{"compound": "InTe", "system": "two-dimensional crystal", "method": "PBEsol", "E_vac − E_CBM [eV]": 3.85}
{"compound": "YRu2Si2", "space_group": "I4/mmm, No. 139", "system": "at 12 GPa", "method": "r2SCAN", "average volume per atom [Å³/atom]": 15.5}